Computed values

Calculations on Au4Ge4Bi3Sb (P3m1) with BEEF-vdW (remark: doubtful: the cell and its end members may not have kept one structure) yield an energy of mixing from AuGeBi and AuGeSb in the P3m1 structure of 3.201 meV/atom.